DFT results

Compound	Space group	Functional	Linear dichroism in O K-edge XAS [Mb]	Energy of the first O K-edge peak below the conduction band minimum (BSE) [eV]
Cs3(P2O2F10)(PF6)	P-1	BSE on r²SCAN	16.80	7.2